With r2SCAN meta-GGA, we obtain for the (100) perovskite GdTiO<sub>3</sub> surface (top layer 2 O, then Gd) an E<sub>vac</sub> − E<sub>F</sub> of 3.04 eV. Calculations on the (100) La<sub>6</sub>P<sub>2</sub>Te<sub>3</sub>S surface (No. 12) (top layer La, then PTe, La, La and PTe) with r²SCAN+rVV10 yield an E<sub>vac</sub> − E<sub>F</sub> of 2.89 eV. Calculations on the (111) Rh<sub>2</sub>CuGa surface (No. 225) (top layer half a layer of Ga, then Rh) with r2SCAN meta-GGA yield an E<sub>vac</sub> − E<sub>F</sub> of 4.73 eV. Calculations on the (001) CaPtGa<sub>2</sub> surface (No. 63) (top layer Ga, then CaPt) with r2SCAN meta-GGA yield an E<sub>vac</sub> − E<sub>F</sub> of 4.20 eV.